Computed values

[r2SCAN meta-GGA] LaLu3Cr6O24 [P-1]: volume = 13.9 Å³ per atom
[r2SCAN meta-GGA] TiCoCu2 [Pmmn], (211) surface: surface energy = 2.09 J/m²
[r2SCAN meta-GGA] Ga3FeMn2(103) [P4/mmm], slab: large: adsorption energy of H by r2SCAN = -0.31 eV
[r2SCAN+rVV10] Bi2InZnCs2 [Ibam]: mean surface energy of the equilibrium shape = 0.25 J/m², share of the equilibrium shape on its main form of face = 48 %, flatness of the equilibrium shape = 1.93, elongation of the equilibrium shape = 1.06, sphericity of the equilibrium shape = 0.83, formation energy of a 5 nm particle = -0.310 eV per atom